In3AlSb2As2 [P3m1] was studied in r2SCAN, where its modulus of rigidity (Hill average) equals 26.19 GPa, its Young's modulus E in the Hill approximation equals 67.31 GPa, its C11 equals 89.40 GPa, its C12 equals 38.13 GPa, its C13 equals 26.70 GPa and its C33 equals 108.8 GPa.

YZr2Co3 [P4/mmm] was studied in MACE-MPA-0 (machine-learned potential), where its modulus of rigidity (Hill average) equals 38.80 GPa, its Young's modulus E in the Hill approximation equals 104.3 GPa, its C11 equals 194.9 GPa, its C12 equals 78.14 GPa, its C13 equals 66.68 GPa and its C33 equals 187.9 GPa.

Within SevenNet-l3i5 (machine-learned potential), Pd5Si [C2/m] is found to have a modulus of rigidity (Hill average) of 44.21 GPa, a Young's modulus E in the Hill approximation of 121.4 GPa, a Poisson's ratio (Voigt–Reuss–Hill average) of 0.373, a polycrystalline longitudinal sound velocity of 4.596 km s⁻¹, a speed of sound (shear waves, polycrystal) of 2.071 km s⁻¹ and a Debye temperature from elastic wave velocities of 281.7 K.

Within SevenNet-l3i5 (machine-learned potential), CsSrBi [P4/nmm] (at 3 GPa) is found to have a modulus of rigidity (Hill average) of 4.18 GPa, a Young's modulus E in the Hill approximation of 11.75 GPa, a C11 of 24.26 GPa, a C12 of 15.91 GPa, a C13 of 18.12 GPa and a C33 of 39.63 GPa.

Within SevenNet-0 (machine-learned potential), Y2Cu2Ga [Cmmm] is found to have a modulus of rigidity (Hill average) of 17.60 GPa, a Young's modulus E in the Hill approximation of 48.54 GPa, a Poisson's ratio (Voigt–Reuss–Hill average) of 0.379, a polycrystalline longitudinal sound velocity of 3.823 km s⁻¹, a speed of sound (shear waves, polycrystal) of 1.688 km s⁻¹ and a Debye temperature from elastic wave velocities of 208.5 K.

Within SevenNet-l3i5 (machine-learned potential), Mn3Co4Sn [P4/mmm] is found to have a modulus of rigidity (Hill average) of 68.53 GPa, a Young's modulus E in the Hill approximation of 169.2 GPa, a C11 of 165.4 GPa, a C12 of 77.84 GPa, a C13 of 81.55 GPa and a C33 of 145.4 GPa.

Within r2SCAN, LiCd2AlTe4 [I-42m] is found to have a modulus of rigidity (Hill average) of 14.49 GPa, a Young's modulus E in the Hill approximation of 38.20 GPa, a C11 of 47.74 GPa, a C12 of 26.72 GPa and a C13 of 29.87 GPa.

Within PET-OMat-S (machine-learned potential), Ca8BiPTe4Br2 [C222] is found to have a modulus of rigidity (Hill average) of 22.13 GPa, a Young's modulus E in the Hill approximation of 54.86 GPa, a Poisson's ratio (Voigt–Reuss–Hill average) of 0.239, a polycrystalline longitudinal sound velocity of 3.975 km s⁻¹, a speed of sound (shear waves, polycrystal) of 2.326 km s⁻¹ and a Debye temperature from elastic wave velocities of 243.9 K.

Within PBEsol, Cd4HgTe2Se3 [Cm] (remark: doubtful: it relaxed to a cell whose proportions differ from the given one's by over 8%) is found to have a modulus of rigidity (Hill average) of 14.15 GPa, a Young's modulus E in the Hill approximation of 38.56 GPa, a C11 of 70.12 GPa, a C12 of 37.47 GPa, a C13 of 32.95 GPa and a C33 of 75.09 GPa.

Au5Cd4 [I4/mmm] was studied in PET-MAD-S 1.6 (machine-learned potential), where its modulus of rigidity (Hill average) equals 11.31 GPa, its Young's modulus E in the Hill approximation equals 32.61 GPa, its C11 equals 107.3 GPa, its C12 equals 86.86 GPa, its C13 equals 84.16 GPa and its C33 equals 112.3 GPa.

barium ruthenate [P21/m] was studied in r2SCAN, where its modulus of rigidity (Hill average) equals 60.27 GPa, its Young's modulus E in the Hill approximation equals 156.6 GPa, its Poisson's ratio (Voigt–Reuss–Hill average) equals 0.299, its polycrystalline longitudinal sound velocity equals 5.548 km s⁻¹ and its speed of sound (shear waves, polycrystal) equals 2.971 km s⁻¹.

CoNi3Cu4 [P4mm] was studied in EAM (force field), where its modulus of rigidity (Hill average) equals 67.22 GPa, its Young's modulus E in the Hill approximation equals 173.4 GPa, its C11 equals 191.5 GPa, its C12 equals 115.2 GPa, its C13 equals 110.6 GPa and its C33 equals 181.3 GPa.